DFT results

Within DFT (r2SCAN), Al2 Mg1 O4 (Fd-3m) (spinel structure, in shear on (111) along [11-2], other stresses relaxed) (remark: not checked against measurements; approximate; only a few wavevectors were tested) is found to have a true stress at the onset of the first instability (soft phonon mode) of 14.6 GPa and an engineering shear strain at which the crystal first becomes unstable of 33.2 %.